DFT results

| formula | space group | method | electronic part of the relative permittivity at the r²SCAN level |
|---|---|---|---|
| Li3Cd2NbO6 | Fddd | r²SCAN | 4.47 |